{"formula": "Ba3As2P", "sg": "P-62m", "case": "neutral O interstitial, 36-atom cell, from the pure elements", "xc": "r2SCAN+D4", "formation energy [eV]": -3.37}
{"formula": "EuAl2Ge2", "sg": "P-3m1", "case": "neutral Al-on-Ge antisite, 30-atom cell, from the pure elements", "xc": "MACE-MPA-0 (machine-learned potential)", "formation energy [eV]": 1.04}
{"formula": "Ca2Pt3Sb", "sg": "R-3m", "case": "neutral Sb-on-Ca antisite defect, 24-atom cell, from the pure elements", "xc": "PET-OMat-S (machine-learned potential)", "formation energy [eV]": 1.89}
{"formula": "HfTi2SiO8", "sg": "P2/m", "case": "neutral Si-on-Ti antisite, 48-atom cell, from the pure elements", "xc": "GGA-PBEsol", "formation energy [eV]": 1.61}
{"formula": "Sc3Rh2PdGa3", "sg": "P31m", "case": "neutral Rh-on-Ga antisite defect, 27-atom cell, from the pure elements", "xc": "GGA-PBEsol", "formation energy [eV]": 0.64}
{"formula": "AuCu5Zn2", "sg": "Pbam", "case": "neutral missing Cu atom (site 2 of 3), 32-atom cell, from the pure elements", "xc": "HSE06", "remark": "doubtful: it includes the strain energy of another functional's geometry", "formation energy [eV]": 0.74}
{"formula": "HfSnGe2O8", "sg": "Imm2", "case": "neutral H interstitial, 36-atom cell, from the pure elements", "xc": "TPSS", "remark": "doubtful: it includes the strain energy of another functional's geometry", "formation energy [eV]": 1.29}
{"formula": "SnSi7C2", "sg": "Cm", "case": "neutral Si vacancy (site 7 of 7), 30-atom cell, from the pure elements", "xc": "optB88-vdW", "remark": "doubtful: it includes the strain energy of another functional's geometry", "formation energy [eV]": 2.12}
{"formula": "Mg2VIn3S8", "sg": "R-3m", "case": "neutral vanadium interstitial, 28-atom cell, from the pure elements", "xc": "GGA-PBEsol", "remark": "doubtful", "formation energy [eV]": 0.45}
{"formula": "In3GaSe3S", "case": "neutral Se-on-S antisite defect in a sheet, 32-atom cell, from the pure elements", "xc": "GGA-PBEsol", "formation energy [eV]": 0.12}
{"formula": "Sr2RhZn", "sg": "R3m", "case": "neutral missing Sr atom (site 2 of 2), 28-atom cell, from the pure elements", "xc": "MS-B86bl", "remark": "doubtful: it includes the strain energy of another functional's geometry", "formation energy [eV]": 2.11}
{"formula": "MgCu3Zn9", "sg": "P-1", "case": "neutral Mg-on-Zn antisite defect (14-fold site), 26-atom cell, from the pure elements", "xc": "vdW-DF-C09", "remark": "doubtful: it includes the strain energy of another functional's geometry", "formation energy [eV]": -0.07}
{"formula": "Zn2TiO4", "sg": "Imma", "case": "neutral missing Ti atom, 28-atom cell, from the pure elements", "xc": "PET-OMat-S+D3(BJ) (machine-learned potential)", "formation energy [eV]": 13.22}
{"formula": "SrRh6GeAs3", "sg": "P-6m2", "case": "neutral Ge-on-As antisite, 33-atom cell, from the pure elements", "xc": "r²SCAN", "formation energy [eV]": 0.02}
{"formula": "CsCl-type CaPd", "sg": "Pm-3m", "case": "neutral Pd vacancy, 32-atom cell, Ca-rich", "xc": "HSE06", "remark": "doubtful: it includes the strain energy of another functional's geometry", "formation energy [eV]": -0.25}
{"formula": "Mo2AsP", "sg": "P-6m2", "case": "neutral Mo-on-As antisite defect, 36-atom cell, from the pure elements", "xc": "r2SCAN+D3(BJ)-ATM", "formation energy [eV]": 3.97}